an M-phase (P21/c) HfO$_2$ ($\bar{1}$11) film with 6 layers of metal ions and vacuum on both sides (clean film with 2 Sc on the Hf sublattice and 1 O vacancy per cell (A = 44 Å²), Sc in the second-outermost cation layer) was studied in r²SCAN on r²SCAN+rVV10 geometries (remark: the same calculation in r2SCAN+rVV10 missed its lab check; includes a move of the O vacancy to the surface), where its segregation energy relative to the film centre, negative if favourable equals -0.316 eV per Sc. Within r²SCAN+rVV10, a slab model of the tetragonal Hf$_{0.5}$Zr$_{0.5}$O$_2$ (101) surface (P42/nmc, free-standing, 6 cation layers) (indexed with a 3.6 × 3.6 × 5.2 Å unit cell, Hf and Zr alternating plane by plane, unpassivated faces, 2 Sc at Hf sites plus 1 vacant O site per 45 Å² cell, dopants in the outermost cation layer) (remark: this method missed its lab check; the doped film is only metastable; the doped film is only metastable with the dopants in the middle; includes a rearrangement of a face with the dopants in the middle) is found to have a segregation energy relative to the film centre, negative if favourable of -0.518 eV per Sc. a wurtzite GaN (0001) slab model (space group P63mc, 7 cation layers, no substrate) (2×2 lateral cell, 3 adsorbed OH⁻ on the positive polar face and 3 H⁺ on the negative one, 1 Sc on Ga sites per 35 Å² in the first cation layer of the negative face) was studied in r²SCAN+rVV10 (remark: this method missed its lab check), where its segregation energy relative to the film centre, negative if favourable equals 0.051 eV per Sc. a freestanding (0001)-oriented α-Al$_2$O$_3$ (corundum structure, R$\bar{3}$c) film 7 cation layers thick (Sc-doped, 1 Sc for Al per 78 Å² cell, dopants in the second cation plane, bare, 2 × 2 lateral supercell, indexing cell 4.8 × 4.8 × 13.0 Å) was studied in PBEsol on r²SCAN+rVV10 geometries (remark: the same calculation in r2SCAN+rVV10 missed its lab check), where its segregation energy relative to the film centre, negative if favourable equals -0.065 eV per Sc.